First-principles data

reaction of PO(OH)2-OSi(OH)3 (phosphosilicate glass model cluster) with HF in water to break the P–O bond, 3 additional explicit water molecules, 1 M etchant, associative mechanism
functional: PBE0-D3(BJ)/SMD//B3LYP-D4
remark: this method missed its lab check
Gibbs energy of the reactant complex relative to the separated reactants (25 °C): -22.6 kJ/mol

amorphous InGaZnO4 quenched at 3 K/ps, O atom (neighbours Zn at 1.89 Å (which has 5 O), Zn at 1.94 Å (4 O), Zn at 1.99 Å (5 O), Zn at 2.10 Å (5 O)), sample 5, generated by quenching, no defect introduced, smeared by 1 eV, energy axis anchored to the peak position measured for ZnO
functional: r²SCAN with half a core hole
remark: such values missed their lab check; a learned potential made the glass
onset of the O K-edge absorption (where the cross-section reaches 0.25 Mb): 532.18 eV
centroid of the O K-edge absorption (over 528 to 548 eV): 539.07 eV
peak energy of the O K-edge absorption (1st of 2 peaks): 535.1 eV
peak energy of the O K-edge absorption (2nd of 2 peaks): 542.3 eV

NbAl3 intermetallic (#139), substitutional Os on the Nb site (Os_Nb), rich limits from the elemental reference phases or the onset of spontaneous vacancy formation, neglecting secondary compound phases
functional: optB86b-vdW on r²SCAN geometries
remark: not checked against measurements
solution energy (Nb-rich, Os from bulk Os): 1.34 eV
solution energy (Al-rich, Os from bulk Os): -0.34 eV

Ge(111), with one H on each top Ge atom, etch step (*Ge)Ge(OH)3 + HF(g) → *GeH + GeF(OH)3(g) (HF breaking the last Ge-Ge back bond; once the site has reacted with 2 H2O), 1.25 nm² cell
functional: RPBE//r²SCAN+rVV10
remark: not checked against measurements; may include the relief of strain in an etched pit
reaction energy (from the separated reactants to the separated products): -0.87 eV
reaction energy (from the separated reactants to the adsorbed products, before desorption): -0.57 eV
desorption energy of the gaseous product: -0.29 eV

reaction Ta(N(CH3)2)5(NH3)* → Ta(HN(CH3)2)(N(CH3)2)4(NH2)* on N-terminated ε-TaN(10-11)
functional: harmonic transition-state theory on rev-vdW-DF2
remark: this method missed its lab check on barriers; further bonds break past the saddle
log10 of the forward rate constant in s⁻¹ (200 °C): 6.5
log10 of the forward rate constant in s⁻¹ (300 °C): 7.1
log10 of the forward rate constant in s⁻¹ (400 °C): 7.5
log10 of the backward rate constant in s⁻¹ (300 °C): -1.3

gaseous Pd(CO), name: carbonylpalladium
functional: binary-encounter-Bethe (BEB) theory on G0W0 levels//ωB97X-D3(BJ)
remark: not checked against measurements
peak total electron-impact ionization cross section: 10.4 Å²
electron energy at the peak of the ionization cross section: 82 eV

h-BN, N vacancy defect (Vac_N), overall spin moment 1 μB when the defect charge is 0, 0 μB when it is -1
functional: r²SCAN
remark: such barriers missed their lab check, and real ones can be far lower
classical capture barrier from the configuration-coordinate curves (electron capture at charge 0): 0.14 eV
Marcus capture barrier (electron capture at charge 0): 0.05 eV

amorphous SiO2 surface with 4.1 OH groups per nm², band of the bend of OH bonded to Si (mixed with the motion of the slab's own bonds; the 3rd highest in wavenumber of 3 such; one mode per cell) at the reacting site after the step O-H* + O-MoCl4* → (O)2MoCl3* + HCl (earlier: MoCl5 binds at O-H and loses Cl as HCl), cell area 1.5 nm²
functional: PBEsol
remark: not checked against measurements; one small patch, and a learned potential made the glass; another conformer than in r2SCAN+rVV10; the product may have lower forms
infrared intensity (per cell, field normal to the surface): 0.7 km/mol

missing Si atom close to the Si4O5N2/Si(001) heterointerface, 0.6 Å into Si from interface 2, site bonded to 2 O and 2 Si
functional: HSE06
remark: one site in one model; one charge is only metastable; includes a wider rearrangement of the stack; the carrier is trapped on other atoms nearby; this method missed its lab check
transition level above valence band of Si (+1/0): -0.50 eV
transition level below conduction band of Si (+1/0): 1.63 eV
transition level above valence band of amorphous Si4O5N2 (+1/0): 1.71 eV
transition level below conduction band of amorphous Si4O5N2 (+1/0): 4.29 eV

diamond cubic Si (Fd-3m), Zn on Si's site next to interstitial Ni, charge 0, spin 1, about C3v symmetry, nucleus: Si with 4 Si at 2.36 to 2.37 Å, 2.97 Å from the atom with the most spin, mean of 3 alike
functional: PBEsol on HSE06 geometries
remark: the ground state is unsure
net spin on the atom (in its Voronoi cell): 0.012 electrons

one N2 molecule on free-standing pristine graphene
functional: r²SCAN+rVV10
remark: bonds of the sheet break open; the gas bonds to the opening on its way, and may stay there
zero-point correction to the energy relative to the free gas (at the transition state for passing through): 0.187 eV

clean diamond(001)-2×1, neutral Ge atom on C's site, 1.01 nm² cell
functional: r²SCAN+rVV10
remark: its electronic state is in doubt
mean length of the Ge atom's bonds to the host (in the second atomic layer): 1.87 Å
mean length of the Ge atom's bonds to the host (in the third atomic layer (between the dimer rows)): 1.81 Å